Calculated properties

crystal & method & remark & static dielectric constant \\
\hline
amorphous Si51Al27B22 oxynitride with 5% N & r²SCAN & a learned potential made the glass & 4.712 \\